DFT-HSE06 predicts that cerium-doped wurtzite ZnO (2.08% of the cation sites) with 2.08% compensating cation vacancies (stress-free, one quasi-random Zn46CeO48 cell) (remark: the same calculation in r2SCAN+rVV10 missed its lab check) has an ion-clamped dielectric constant perpendicular to c of 3.75 and an ε$_∞$,∥ of 3.83. r2SCAN+rVV10 predicts that strontium- and silicon-codoped wurtzite GaN, with 25% and 25% of cation sites occupied, respectively (stress-free, one quasi-random Ga24Sr12Si12N48 cell) (remark: this method missed its lab check) has an ion-clamped dielectric constant perpendicular to c of 5.55 and an ε$_∞$,∥ of 5.59. DFT-r2SCAN gives wurtzite ZnO alloyed with Ca at 25% of the cation sites ((0001) film at +2% biaxial strain, one quasi-random Zn36Ca12O48 cell) (remark: the same calculation in r2SCAN+rVV10 missed its lab check) an ion-clamped dielectric constant perpendicular to c of 3.94 and an ε$_∞$,∥ of 3.91. DFT-PBEsol gives strontium- and hafnium-codoped wurtzite GaN, with 8.33% and 8.33% of cation sites occupied, respectively (stress-free, one quasi-random Ga40Sr4Hf4N48 cell) (remark: the same calculation in r2SCAN+rVV10 missed its lab check) an ion-clamped dielectric constant perpendicular to c of 6.31 and an ε$_∞$,∥ of 6.54. r2SCAN+rVV10 predicts that Mg/Hf co-substituted wurtzite-type AlN with cation fractions x_Mg = 25% and x_Hf = 25% and the dopants segregated into completely filled [0001] columns (stress-free, Al24Mg12Hf12N48 cell) (remark: this method missed its lab check) has an ion-clamped dielectric constant perpendicular to c of 4.91 and an ε$_∞$,∥ of 5.26.